According to HSE, CuAu-I ordered InGaAs2 (space group P-4m2) (temperature: 300) has a lattice thermal conductivity along the c axis at room temperature (BTE, HSE06) of 19.73 W/m-K. Experiment gives In0.5Ga0.5As (alloy, F-43m) a thermal conductivity of 0.05 W/(cm K), or 5 W/(m K) (polycrystal, lattice part, minimum of the alloy series). At the HSE level, AgCd2GaO4 (space group I-42m, no. 121) (temperature: 300) shows a lattice thermal conductivity along the c axis at room temperature (BTE, HSE06) of 2.50 W/m-K. At the HSE level, Sr3GaP3 (space group Cmce, no. 64) (temperature: 300) shows a lattice thermal conductivity along the c axis at room temperature (BTE, HSE06) of 2.49 W/m-K. According to HSE, Ba2YInSe5 (space group Cmc21, no. 36) (temperature: 300) has a lattice thermal conductivity along the c axis at room temperature (BTE, HSE06) of 0.99 W/m-K. According to HSE, GeSi2O6 (space group C2, no. 5) (temperature: 300) has a lattice thermal conductivity along the c axis at room temperature (BTE, HSE06) of 7.06 W/m-K. According to HSE06+D3, BiS2 (space group C2/m, no. 12) (temperature: 300) has a lattice thermal conductivity along the c axis at room temperature (BTE, HSE06) of 1.31 W/m-K. According to HSE, MgGeTeO6 (space group P42nm, no. 102) (temperature: 300) has a lattice thermal conductivity along the c axis at room temperature (BTE, HSE06) of 26.32 W/m-K. At the HSE level, CuHg2BSe4 (space group I-4, no. 82) (temperature: 300) shows a lattice thermal conductivity along the c axis at room temperature (BTE, HSE06) of 0.83 W/m-K.